{"compound": "GaN", "system": "O_{N}-F_{i} complex, charge 0, Cs symmetry, local vibrational mode: the 2nd highest of 5, mostly of atoms other than the defect's O and F", "method": "PBEsol at r2SCAN's lattice", "remark": "may lie within the host's longitudinal optical band", "harmonic wavenumber (72-site cell, one k-point) [cm-1]": 742}
{"compound": "α-cristobalite SiO2(101) surface with 4.9 single silanol groups per nm²", "system": "band of the Si-O stretch of OH bonded to Si (mixed with the bend of OH bonded to Si; motion of the slab's own bonds; 5 modes per cell) at the reacting site before the step O-H* + InMe3 → O-InMe2* + CH4, 1.6 nm² cell", "method": "PBEsol", "remark": "such values missed their lab check in r2SCAN+rVV10", "harmonic wavenumber (intensity-weighted mean) [cm-1]": 905}
{"compound": "hydrogen-terminated silicon (100)-(2×1) with one hydrogen atom at each end of every dimer", "system": "band of the Si-H stretch of SiH bonded to three Si (the lower in wavenumber of 2 such; one mode per cell) at the reacting site after the step Si-H* + Hf(NEt2)4 → Si-Hf(NEt2)3* + HNEt2, 1.2 nm² cell", "method": "r2SCAN+rVV10", "remark": "the product may have lower forms", "harmonic wavenumber [cm-1]": 2139, "anharmonic wavenumber (Morse estimate) [cm-1]": 2060, "harmonic wavenumber with D in place of H [cm-1]": 1538}